Computed values

- B diffusion along the Σ13 (510)[001] symmetric tilt grain boundary in bcc W: RPBE (remark: the same calculation in r2SCAN missed its lab check) activation energy for migration of interstitial B along [001] 2.90 eV, activation energy for migration of interstitial B along [1-50] 4.11 eV
- an O vacancy with added F near the interface of orthorhombic Hf0.5Zr0.5O2(100) on amorphous SiO2, 5.7 Å into the amorphous SiO2 from interface 1: r2SCAN (remark: one site in one model; the same calculation in HSE06 missed its lab check) E(+1/0) − E_v, orthorhombic Hf0.5Zr0.5O2 3.08 eV
- AlAs (aluminium arsenide) (F-43m), In_Al at the As core of the 30° Shockley partial dislocation, Burgers vector 1/6⟨112⟩, line along ⟨110⟩, glide plane (111), core structure: glide set, with its core atoms paired along the line, one defect per 16.1 Å of line: r2SCAN shortest interatomic distance from In in the bulk crystal (charge state 0) 2.60 Å, Löwdin atomic charge on In in the bulk (q = 0) 0.29 e, relaxation volume Ω_rel in the bulk for charge state 0 9.7 Å3
- amorphous In-Ga-O with In:Ga = 3:1, O atom (bonded to 4 In; 2.51 Å from the defect) at an O vacancy with one H 2.3 Å away (charge -1; as H on metal; the missing O was bonded to 3 In; the metals nearest to the vacant site are In at 1.3 Å, In at 2.0 Å, In at 2.5 Å, In at 3.7 Å and In at 3.8 Å): LAK on r2SCAN geometries (remark: such values missed their lab check; a learned potential made the glass; the structure isn't a minimum in HSE06; it may ionize in a larger cell; metals trap two of the electrons, and in HSE06 such forms are almost never as stable as charge +1; the sign means little, as η is near 1) ¹⁷O quadrupolar coupling constant C_Q 2.65 MHz
- low-cristobalite SiO2(101) carrying 4.9 single (Q³) SiOH groups per 100 Å², reaction O-SnBr3* + NH3 → O-SnBr2(NH2)* + HBr (co-reactant's ligand exchange; following O-H* + SnBr4 → O-SnBr3* + HBr; the grafted Sn is bonded to one O of the surface), 1.63 nm² supercell: transition-state theory on r2SCAN+rVV10 (remark: this method missed its lab check on barriers; the products lie above the transition state) log10 of the pseudo-first-order rate constant (s⁻¹) for reaction of a free site with the gas at 1 Torr and 300 °C 0.0, log10 of the pseudo-first-order rate constant (s⁻¹) for reaction of a free site with the gas at 1 Torr and 400 °C 0.2, log_10 k(100 °C) for barrier crossing by the adsorbed reactant (k in s⁻¹) -5.0, log_10 k(200 °C) for barrier crossing by the adsorbed reactant (k in s⁻¹) -1.3, log_10 k(300 °C) for barrier crossing by the adsorbed reactant (k in s⁻¹) 1.1, log_10 k(400 °C) for barrier crossing by the adsorbed reactant (k in s⁻¹) 2.8
- gaseous cyclopentanone: G0W0@ωB97X-D3(BJ)//ωB97X-D3(BJ) E_B of occupied level 7 (numbered from the HOMO, degenerate levels grouped) 14.3 eV, E_B of occupied level 8 (numbered from the HOMO, degenerate levels grouped) 14.8 eV, E_B of occupied level 9 (numbered from the HOMO, degenerate levels grouped) 15.1 eV, E_B of occupied level 10 (numbered from the HOMO, degenerate levels grouped) 16.3 eV, E_B of occupied level 11 (numbered from the HOMO, degenerate levels grouped) 16.9 eV, E_B of occupied level 12 (numbered from the HOMO, degenerate levels grouped) 18.0 eV
- the reaction AlH3Cl* → AlH2Cl* + H* on Al/Ru-terminated RuAl(110): RPBE//rev-vdW-DF2 reaction barrier measured from the adsorbed reactant 0.02 eV
- VN (vanadium mononitride) (P-6m2), substitutional bismuth on the nitrogen site, rich limits from the elemental reference phases or the onset of spontaneous vacancy formation, neglecting secondary compound phases: PBEsol on r2SCAN geometries (remark: not checked against measurements) solution energy of Bi under V-rich conditions, relative to bulk Bi 11.40 eV, solution energy of Bi under N-rich conditions, relative to bulk Bi 14.15 eV
- amorphous In-Ga-Zn oxide (In:Ga:Zn = 1:4:1), O atom (bonded to 2 In and 1 Ga; to 1 In, 1 Ga and 1 Zn without the defect; 1.93 Å from the defect) at an O vacancy (charge +2; the missing O was bonded to 1 In and 2 Ga; nearest metals In at 1.8 Å, Ga at 2.2 Å, Ga at 2.5 Å, In at 3.2 Å and Ga at 3.5 Å): r2SCAN (remark: not checked against measurements; a learned potential made the glass; includes a lasting rearrangement of the glass; without the cell's charged background, about 0.2 eV higher per unit of positive charge; with the core hole its sign may differ) O 1s XPS binding energy shift (initial-state approximation) referenced to the mean of all O sites in the defect-free film -0.04 eV, defect-induced initial-state shift in the O 1s binding energy of the same atom 0.26 eV
- dissociation of adsorbed AlH(CH3)2 into adsorbed AlH(CH3) and CH3 on mixed Al/Ir-terminated IrAl(110) precovered with 3.9 aluminum atoms per nm², surface cell area 1.02 nm²: r2SCAN+rVV10//rev-vdW-DF2 (remark: the same calculation in rev-vdW-DF2 missed its lab check on clean surfaces' barriers; it may split as it lands; the saddle is mainly another motion than the bond's breaking) reaction barrier measured from the adsorbed reactant 0.57 eV
- gas-phase allyl/hydride exchange between CpMo(CO)2(C3H5) and GeH4, forming CpMo(CO)2H and GeH3CH2CHCH2: ωB97X-D3(BJ) ΔS_rxn at 298 K and 1 bar 66.7 J/(mol K), zero-point energy difference (products minus reactants) -3.5 kJ/mol
- 4H-SiC (P63mc), B on C's site next to a vacancy of Si, on the hexagonal site of C and the quasi-cubic site of Si, net spin 1 μB at charge -2 and 0 μB at charge -3: HISS (remark: the same atoms are lower as another defect; such barriers missed their lab check, and real ones can be far lower) classical barrier for electron capture at charge state -2 (configuration-coordinate diagram) 0.04 eV, Marcus barrier height for electron trapping at the defect with charge -2 0.04 eV